When rhombohedral ordered Mg0.25Zn0.75S in R3m, rhombohedral (lattice fixed to that of MgZn3Se4) is calculated with DFT-HSE06, the mean NN distance is 2.472 Å and the average of the 4 shortest interatomic distances from the S site is 2.496 Å.
When tetragonal ordered Mg2.5Cd0.5Zn2Sn in I4/mmm, tetragonal (+2.4% biaxial (001) strain at constant perpendicular cell length) is calculated with DFT-r2SCAN, the mean NN distance is 2.935 Å, the distance from magnesium to the closest atom in its first coordination shell is 2.867 Å and the longest Mg–neighbour distance in the first coordination sphere is 3.298 Å.
We ran DFT-r2SCAN on rhombohedral Pd3Mo in R-3m, rhombohedral (shear strain of +6.75% between the [1-100] and [11-20] directions) and found that its mean NN distance is 2.684 Å, its distance from palladium to the closest atom in its first coordination shell is 2.684 Å and its longest Pd–neighbour distance in the first coordination sphere is 2.855 Å.
When SnSiC in Cm (on the lattice of GeSiC) is calculated with DFT-r2SCAN, the mean NN distance is 1.827 Å and the average first-shell bond length around the Sn site is 2.132 Å.